Computed values

r2SCAN+rVV10 predicts that the band of the O-H stretch of hydrogen-bonded OH bonded to two Hf (the 3rd highest in wavenumber of 3 such; one mode per cell) at the reacting site before the step O-H* + (O)2HfCl2* → (O)3HfCl* + HCl (earlier: HfCl4 binds at O-H and loses Cl as HCl, then the grafted group loses Cl as HCl to another O-H; one surface proton had also moved) on hydroxylated (001) surface of monoclinic HfO2 with 7.6 bridging OH groups per nm² (A_cell = 1.1 nm²) (remark: such values missed their lab check in r2SCAN+rVV10) has a harm. freq. of 3028 cm^-1 and a harmonic vibrational frequency upon H-to-D isotopic substitution of 2208 cm^-1. r²SCAN gives a Zn atom (bonded to 4 O; 3.77 Å from the defect) at two interstitial H from a split H2 (charge 0; as one H on metal and a hydroxyl; the metals nearest to either H are Zn at 1.6 Å, Zn at 2.4 Å, Zn at 2.4 Å, Zn at 2.5 Å and In at 2.6 Å) in amorphous In-Zn oxide (In:Zn = 1:2) (remark: such values missed their lab check; a learned potential made the glass) a nuclear quadrupole coupling constant C_Q of ⁶⁷Zn of 15.9 MHz and a quadrupolar asymmetry parameter η_Q of 0.88. RPBE//rev-vdW-DF2 gives HCO on acac-precovered Rh(211) (1.7 acac/nm²) (1.78 nm² cell, acac: acetylacetonate) (remark: the same calculation in rev-vdW-DF2 missed its lab check on clean surfaces) a formation energy E_f with respect to gaseous CH4, H2O and H2 of 1.57 eV. r2SCAN ΔSCF predicts that Si-site Al adjacent to the O vacancy in hafnium(IV) silicate [I4_1/amd, no. 141] (charge +1, atom: Hf with 7 O at 2.00 to 2.26 Å, 2.3 Å from the defect) (remark: such values missed their lab check, which had only other elements; the frozen core may make Hf's shifts 10 to 20% too large) has an E_B(Hf 4f) − E_B(Hf 4f, perfect crystal) of 0.59 eV, an initial-state term of ΔE_B(Hf 4f) (defective minus perfect crystal) of 0.59 eV and a screening contribution to the Hf 4f binding-energy shift with respect to the pristine crystal of 0.00 eV.